DFT results

An O_i⁰ center in Hf3Pd4Ge2Si2 (C2/m, monoclinic) (calculated in a cell of 33 atoms) was studied in DFT (r2SCAN), where its D(E) averaged from about 0.4 eV below to about 0.4 eV above E_F equals 0.305 states/eV per atom.
Within hybrid DFT (HSE06), IrGe2 (Fm-3m, cubic) is found to have a D(E) averaged from about 0.4 eV below to about 0.4 eV above E_F of 0.365 states/eV per atom.